Calculated properties

| formula | system | method | remark | core-level W 4f7/2 binding energy (from the Fermi level, calibrated to one measured line) [eV] | core-level W 4f7/2 binding-energy shift (relative to the substrate's own line) [eV] |
|---|---|---|---|---|---|
| W(110) (clean surface) | surface W atom (bonded to 10 W, and to In of the adsorbate; level with the adsorbate-free surface's top heavy atom; one of 4 alike) beside reacted InMe3 (split into CH3In (on W) and 2 × CH3 (on W)), at a coverage of 0.88/nm² | PBEsol ΔSCF on r²SCAN+rVV10 geometries | its lab check passed, but had no case like this; other products may be lower | 31.04 | -0.35 |